DFT results

hexagonal perovskite Ta4Ba5O15 by r²SCAN -> ε_elec from r2SCAN 4.39
BiAgO2 (P21/m, monoclinic) by r²SCAN -> ε_elec from r2SCAN 5.92
MgCd2ZnSe4 (I-4) by r²SCAN -> ε_elec from r2SCAN 5.77
ZnCuKTe2 (I-4m2, tetragonal) by r²SCAN -> ε_elec from r2SCAN 6.67
Mg2Li2Si5O13 (P-1, triclinic) by r²SCAN -> ε_elec from r2SCAN 2.53
Ga5CuSe4S4 (P-42m, tetragonal) by r²SCAN -> ε_elec from r2SCAN 6.94
gallium nitride by r²SCAN -> ε_elec from r2SCAN 5.43; vs measured: electronic permittivity = 5.35 (wurtzite, high-frequency)
Ta3NdO9 (P21/m, monoclinic) by r²SCAN -> ε_elec from r2SCAN 4.86
ScHo3O6 (R-3, rhombohedral) by r²SCAN -> ε_elec from r2SCAN 3.87
Nb4Sr5O15 (P-3m1, trigonal) by r²SCAN -> ε_elec from r2SCAN 4.50
tin(II) hydroxychloride (C2/m, monoclinic) by r²SCAN -> ε_elec from r2SCAN 4.44
Ba3SbBO3 (P63/mmc, hexagonal) by r²SCAN -> ε_elec from r2SCAN 5.00
Ga4ZnAs4S (R3m, rhombohedral) by r²SCAN -> ε_elec from r2SCAN 10.09